Computed values

## CaMnTc2O6 (P42/nmc)
r2SCAN+U results
net magnetization: 0.00 Bohr magnetons per atom

## Sr4Ni2O11P2 (No. 166)
r2SCAN results
net magnetization: 0.00 Bohr magnetons per atom

## Ba4AsCl5 (No. 71)
r2SCAN+rVV10 results
net magnetization: 0.00 Bohr magnetons per atom

## LiV2O3(OH) (P21/m)
r2SCAN+U+rVV10 results
net magnetization: 0.50 Bohr magnetons per atom

## cubic cesium tin chloride
r2SCAN results
net magnetization: 0.00 Bohr magnetons per atom

## strontium platinum boride (SrPt4B4) (No. 87)
r2SCAN results
net magnetization: 0.00 Bohr magnetons per atom

## cesium scandium chloride (CsScCl3) (No. 194)
r2SCAN+U results
net magnetization: 0.00 Bohr magnetons per atom

## CrF3 (Pm-3m)
PBE results
net magnetization: 0.00 Bohr magnetons per atom

## TiPO3F3 (P21/c)
r2SCAN+rVV10 results
net magnetization: 0.00 Bohr magnetons per atom

## CrKAs2S7 (No. 5)
r2SCAN results
net magnetization: 0.00 Bohr magnetons per atom

## barium osmium germanide (BaOs2Ge2) (No. 139)
r2SCAN+rVV10 results
net magnetization: 0.00 Bohr magnetons per atom

## Ni3Ge2Si (No. 194)
r2SCAN results
net magnetization: 0.00 Bohr magnetons per atom